Calculated properties

Q: What does DFT-PBE give for Ga3BIn (Pm-3m)?
A: The ρ is 6.038 g cm⁻³, the mean NN distance is 2.445 angstrom, the unit cell dimension a is 4.516 angstrom and the average distance from the Ga site to its 2 nearest neighbors is 2.258 angstrom.

Task: estimate the DFT-r2SCAN result for silver(I) chloride (#221).
Answer: ρ 6.094 g cm⁻³, mean NN distance 2.938 angstrom, unit cell dimension a 3.393 angstrom and minimum nearest-neighbour distance for Ag 2.938 angstrom
Measurements on AgCl (rock salt, Fm-3m) find a density of 5.589 g/cm³ (293 K, X-ray).